First-principles data

When C3H10N2O5 in Pna21 is calculated with hybrid DFT (HSE06), the computed band-gap energy is 5.82 eV.
When Sr2BaGeI8 in P2/m is calculated with r²SCAN+rVV10, the computed band-gap energy is 2.86 eV.
We ran hybrid DFT (HSE06) on CsGdCl4 (cesium gadolinium chloride) in P-1 and found that its computed band-gap energy is 5.88 eV.
We ran DFT (r2SCAN) on the Nb-V-Mn compound Nb5VMn4 in P4/mmm and found that its computed band-gap energy is 0.00 eV.